First-principles data

crystal	symmetry	case	functional	remark	ionization energy [eV]
MnCoF4	-	film, in (100) orientation,, film thickness ca. 10 Å, Miller indices {110} in the underlying tetragonal lattice, Br substitution at the outermost F positions	PBE+U	-	5.0
HfSiO4	I41/amd	(110) surface, 7.0 Å film	PBE	-	7.8
HfSSe	No. 164	free-standing 2D crystal, 3-layer slab	PBE+D3(BJ)	-	5.7
InGaSe2	No. 160	free-standing 2D crystal, 1L nanosheet	rVV10	doubtful	5.9
Si2AsP	No. 8	free-standing 2D crystal, 2-layer slab	PBE+D3(BJ)	doubtful	5.2
reidite (ZrSiO4)	-	(001) surface plane, t_film = 10.5 Å	PBE	-	7.5
InBP2(11-20)	No. 160	t_film = 7.4 Å	PBE	-	5.0
zincblende BAs(110)	-	t_film = 15.3 Å	r²SCAN	-	5.3
antifluorite Li2Se(111)	No. 225	t_film = 13.7 Å	LDA	-	4.7
PbSnSTe	R3m	(11-20) surface, 8.8 Å film	HSE06@PBE	-	4.9
Sb3Ga3Se6TeS2	-	free-standing 2D crystal	PBEsol	doubtful	4.9
SnPtS2Se2	No. 6	free-standing 2D crystal, 3-layer slab	LDA	doubtful	6.1